Computed values

Task: estimate the DFT (LDA) result for a zinc substitutional on lithium in B1 lithium chloride (1 in 27) (remark: doubtful: it includes the strain energy of another functional's geometry).
Answer: substitution energy 4.12 eV

Q: What does DFT-PBE give for Fe substituting for Ru in marcasite-type RuTe2 (Pnnm) (1 in 8) (remark: doubtful)?
A: The substitution energy is 0.49 eV.

Task: estimate the DFT-PBE result for an indium substitutional on tantalum in TaWS2Se2 (P-6m2) (1 in 4) (remark: doubtful: it includes the strain energy of another functional's geometry).
Answer: substitution energy 3.94 eV

Task: estimate the DFT-PBEsol result for an aluminum substitutional on chromium in rutile-type chromium dioxide (1 in 8).
Answer: substitution energy -1.87 eV

Task: estimate the DFT (r2SCAN) result for a gallium substitutional on silicon (next to 3 Co, 1 Ni and 1 Si) in HfCoNiSi2 (C2/m) (1 in 12).
Answer: substitution energy 1.08 eV

Q: What does PBE+D3(BJ) give for a scandium substitutional on molybdenum (site 3 of 3) in ordered W0.25Mo0.75S1.75Te0.25 (P3m1) (1 in 9)?
A: The substitution energy is -0.11 eV.

Task: estimate the PET-OMat-S (machine-learned potential) result for a tin substitutional on silicon in ordered Ge1.5Si1.5N4 (P31c) (1 in 6).
Answer: substitution energy 3.92 eV

Q: What does DFT-PBE give for an iodine substitutional on tellurium (site 3 of 3) in ordered WSe0.5Te1.5 (P3m1) (1 in 12) (remark: doubtful: it includes the strain energy of another functional's geometry)?
A: The substitution energy is 1.17 eV.